Simulation summary

[r2SCAN] MnO₆PaPt (#15): electron effective mass at 12° from [101̄] = 0.84 m0, electron effective mass at 18° from [101] = 2.4 m0, electron m* (∥ b) = 4.0 m0
[r2SCAN] ordered Ba₀.₅Sr₀.₅Pd₅ (#47): DOS(EF) = 0.88 per eV per atom
[r2SCAN] Ag₃MgSn (#63): reflectivity for light of wavelength 450 nm = 64 %, reflectivity for light of wavelength 550 nm = 65 %, reflectivity for light of wavelength 633 nm = 67 %, reflectivity for light of wavelength 650 nm = 68 %
[HSE06] NbOF3 (P42/mnm): calculated bandgap = 4.9 eV